First-principles data

## ordered AlAs0.5Sb0.5 in Pmn21
PET-OMAD-S+D3(BJ) (machine-learned potential) results
Debye characteristic temperature from elastic data: 312.9 K

## AlCrMo in I4mm
DFT-PBEsol results
Debye characteristic temperature from elastic data: 510.7 K

## ordered Cd0.8Zn0.2Se in Cm
Stillinger-Weber (force field) results
Debye characteristic temperature from elastic data: 259.1 K

## SnMg4Si3N8 in P3m1
MACE-MPA-0 (machine-learned potential) results
Debye characteristic temperature from elastic data: 530.8 K

## SiGeC2 in P-4m2
DFT (LDA) results
Debye characteristic temperature from elastic data: 892.2 K

## Mo2WNbTa2 in Cmm2
DFT-PBEsol results
Debye characteristic temperature from elastic data: 320.2 K

## In3PAsSb in Imm2
DFT-PBE results
Debye characteristic temperature from elastic data: 228.6 K

## SnSi2 in Cm
PET-OMAD-S (machine-learned potential) results
Debye characteristic temperature from elastic data: 326.7 K